Calculated properties

## Fr$_2$CdSe$_2$ (#72), aluminum substitutional on cadmium (Al$_\text{Cd}$), 1 in 6
r2SCAN+D4 results
remark: doubtful: it includes the strain energy of another functional's geometry
ΔE$_{sub}$: 0.54 eV

## monoclinic Co1 Cu4 In6 Ir1 (#12)
PET-OMat-S (machine-learned potential) results
bulk modulus K: 96 GPa

## HfTi$_3$Mo$_4$N$_4$ (#107)
MACE-MPA-0 (machine-learned potential) results
isotropic aggregate V$_S$: 3.436 km s⁻¹
θ$_D$ from the mean sound velocity: 498.1 K

## Ag$_2$ClBr (#122), sulfur substitutional on chlorine (S$_\text{Cl}$), 1 in 8
M08-SO results
remark: doubtful
calculated maximum bandgap in the neighbourhood of the Fermi energy: 3.122 eV
calculated energy gap between occupied and unoccupied states: 3.122 eV
total spin magnetic moment of the cell: 1 μ_B
highest spin magnetic moment among all atomic sites: 0.365 μ_B

## ScGe (#62), lead substitutional on germanium (Pb$_\text{Ge}$), 6.25% Pb
PBEsol results
density of states within about 0.4 eV of the Fermi energy: 0.508 states/eV per atom

## Ti3TaNb (C2/m), (110) surface, 12.8 Å film
r2SCAN+D3(BJ)-ATM results
workfunction: 3.60 eV

## Ga4Al4PAs7 (R3), Sn substituting for Al (site 2 of 2), 1 in 8
r2SCAN results
calculated energy gap between occupied and unoccupied states: 0.000 eV

## Mn6Fe2Co3Ge (Amm2)
PBEsol results
mean bond length at the Fe site for 8-fold coordination: 2.441 Å